Simulation summary

1L AlInTe₃ (α-In₂Se₃ prototype, bottom→top Te-Al-Te-In-Te), relaxed from a polar start, tetrahedral metal below and octahedral metal above; LDA (remark: not checked against measurements; another form is lower than the polar one); valence-band maximum (VBM) vs. vacuum above the slab -5.481 eV; CBM vs. vacuum (top surface) -4.955 eV
bilayer of GaSe-type Ga2SSe (S-Ga-Ga-Se from the bottom) on GaS in AbbA CbbC stacking, stacking notation starts at the bottom, capitals mark anions, common in-plane lattice imposed on the layers; rev-vdW-DF2 (remark: not checked against measurements); valence-band maximum (VBM) vs. vacuum above the slab -5.825 eV; CBM vs. vacuum (top surface) -4.008 eV
bilayer of GaSe-type GaInS2 (S-Ga-In-S from the bottom) on SnS2 in AbC AccA stacking, stacking notation starts at the bottom, capitals mark anions, common in-plane lattice imposed on the layers; optB86b-vdW (remark: not checked against measurements); valence-band maximum (VBM) vs. vacuum above the slab -6.668 eV; CBM vs. vacuum (top surface) -5.731 eV
Janus monolayer PbSnTe₂ of SnS type with Sn–Te in the top sublayer and Pb–Te in the bottom sublayer, geometry optimization started from a polar phase; LDA (remark: not checked against measurements; it has no polar well); valence-band maximum (VBM) vs. vacuum above the slab -4.433 eV; CBM vs. vacuum (top surface) -3.687 eV
antiparallel bilayer of GaSe-type AlS on GaS in AbbA BaaB stacking, stacking notation starts at the bottom, capitals mark anions, common in-plane lattice imposed on the layers; HSE06 on r²SCAN+rVV10 geometries (remark: not checked against measurements); valence band maximum with respect to the top-side vacuum level, at 0.20 of the Γ→K distance -6.544 eV; fraction of the VBM state localized on layer 1 from the bottom 55 %; fraction of the VBM state localized on layer 2 from the bottom 45 %; E_C(M) − E_vac,top -3.957 eV; layer-projected weight of the conduction band minimum (CBM) on layer 1 from the bottom 10 %; layer-projected weight of the conduction band minimum (CBM) on layer 2 from the bottom 90 %
a bilayer of PtSSe (Se-Pt-S from the bottom) on HfS2 in AbC BcA stacking, sites lettered from the bottom, anions in capitals, strained to a common lattice; r²SCAN+rVV10 (remark: not checked against measurements); valence band maximum with respect to the top-side vacuum level, at 0.41 of the Γ→K distance -6.666 eV; fraction of the VBM state localized on layer 1 from the bottom 1 %; fraction of the VBM state localized on layer 2 from the bottom 99 %; E_C(M) − E_vac,top -5.838 eV; layer-projected weight of the conduction band minimum (CBM) on layer 1 from the bottom 99 %; layer-projected weight of the conduction band minimum (CBM) on layer 2 from the bottom 1 %
a bilayer of H-MoSTe (S-Mo-Te from the bottom) on H-MoSTe (Te-Mo-S from the bottom) in AbA CbC stacking, sites lettered from the bottom, anions in capitals; LDA (remark: not checked against measurements; rough, as the gap is nearly or fully closed); valence-band maximum (VBM) vs. vacuum above the slab -3.560 eV; CBM vs. vacuum (top surface) -3.661 eV
bilayer of WSiGeN4 (N-Si-N-W-N-Ge-N from the bottom) in AbBcBbA CbBaBbC stacking, registry given bottom first, anions in caps; rev-vdW-DF2 with spin-orbit coupling (remark: not checked against measurements); valence band maximum with respect to the top-side vacuum level, at 0.03 of the Γ→K distance -5.733 eV; fraction of the VBM state localized on layer 1 from the bottom 2 %; fraction of the VBM state localized on layer 2 from the bottom 98 %; conduction band edge at K with respect to the vacuum level above the slab -4.571 eV; layer-projected weight of the conduction band minimum (CBM) on layer 1 from the bottom 100 %; layer-projected weight of the conduction band minimum (CBM) on layer 2 from the bottom 0.00 %
6-layer stack of BN in Ab Bc Ca Ab Ca Ab stacking, registry given bottom first, anions in caps; optB86b-vdW (remark: not checked against measurements); valence-band maximum (VBM) vs. vacuum above the slab -5.577 eV; CBM vs. vacuum (top surface) -1.597 eV
single PbTe sheet adopting the SnS crystal structure, geometry optimization started from a polar phase; LDA (remark: not checked against measurements; it has no polar well); valence-band maximum (VBM) vs. vacuum above the slab -4.593 eV; CBM vs. vacuum (top surface) -3.524 eV
single-layer NbOI₂-type NbOClI in which Cl and I occupy alternate bridge sites and each short metal pair straddles a bridging Cl, geometry optimization started from a polar phase; r²SCAN+rVV10 (remark: not checked against measurements); valence band maximum relative to the vacuum above (at X) -6.041 eV; conduction band edge at Y with respect to the vacuum level above the slab -5.015 eV
stack of α-In2Se3 (fourfold side up), α-In2Se3 (fourfold side down) and α-In2Se3 (fourfold side down) (bottom to top) in AcBbA CaAbC BcCaB stacking, registry given bottom first, anions in caps; optB86b-vdW (remark: not checked against measurements; rough, as the gap is nearly or fully closed); valence-band maximum (VBM) vs. vacuum above the slab -6.442 eV; CBM vs. vacuum (top surface) -6.519 eV